Task: estimate the r2SCAN on r2SCAN+rVV10 geometries result for intact adsorbed InMe3 on TMS-functionalized α-cristobalite SiO<sub>2</sub>(101) with 2.4 O-TMS and 2.4 OH per nm² (areal coverage of 0.61 per square nanometer) (remark: one of several forms of this termination).
Answer: shift of the vacuum level by the adsorbate (relative to the adsorbate-free surface) 0.23 eV

Q: What does r2SCAN on r2SCAN+rVV10 geometries give for intact adsorbed HfCl4 on bare Si(100), with buckled dimers (p(2×2)) (coverage 0.85 per nm²) (remark: at best metastable, as a reacted form is lower)?
A: The shift of the vacuum level by the adsorbate (relative to the adsorbate-free surface) is 0.24 eV.

Q: What does r2SCAN on r2SCAN+rVV10 geometries give for reacted SiF2 (turned into F2H2NSi (with NH2 from the slab, on Si)) on β-Si<sub>3</sub>N<sub>4</sub> (0001) with surface densities of 6.0 nm⁻² for NH<sub>2</sub> and 6.0 nm⁻² for NH (areal coverage of 0.67 per square nanometer) (remark: other products may be lower)?
A: The shift of the vacuum level by the adsorbate (relative to the adsorbate-free surface) is 0.39 eV.

Task: estimate the r2SCAN on r2SCAN+rVV10 geometries result for intact adsorbed SiHMe3 on hydroxylated monoclinic HfO2(-111), with 2.3 terminal OH and 2.3 bridging OH per nm² (coverage 0.76 per nm²).
Answer: shift of the vacuum level by the adsorbate (relative to the adsorbate-free surface) -0.44 eV

Q: What does r2SCAN on r2SCAN+rVV10 geometries give for intact adsorbed HCOOH on bare monoclinic ZrO2(-111) (coverage 0.75 per nm²) (remark: at best metastable, as a reacted form is lower)?
A: The shift of the vacuum level by the adsorbate (relative to the adsorbate-free surface) is -0.11 eV.

Q: What does r2SCAN on r2SCAN+rVV10 geometries give for adsorbed atomic O on surface-hydroxylated (0001) α-Al<sub>2</sub>O<sub>3</sub> (areal density of bridging OH = 15.3 nm⁻²) (areal coverage of 0.73 per square nanometer)?
A: The shift of the vacuum level by the adsorbate (relative to the adsorbate-free surface) is 0.54 eV.

Task: estimate the r2SCAN on r2SCAN+rVV10 geometries result for intact adsorbed Si(OEt)4 on bare a-InGaZnO<sub>4</sub> surface (areal coverage of 0.86 per square nanometer) (remark: one small patch, and a learned potential made the glass; at best metastable, as a reacted form is lower).
Answer: shift of the vacuum level by the adsorbate (relative to the adsorbate-free surface) -1.08 eV

Q: What does r2SCAN on r2SCAN+rVV10 geometries give for the adsorbed product of the step O-Ti(OiPr)3* + O3 → O-Ti(OiPr)2(OCMe2-OOOH)* (earlier: Ti(OiPr)4 binds at O-H and loses OiPr as iPrOH) on hydroxylated anatase TiO2(001), with 4.7 terminal OH per nm² (coverage 0.78 per nm²) (remark: the real surface's full reconstruction is left out; the product may have lower forms)?
A: The shift of the vacuum level by the adsorbate (relative to the adsorbate-free surface) is -0.51 eV.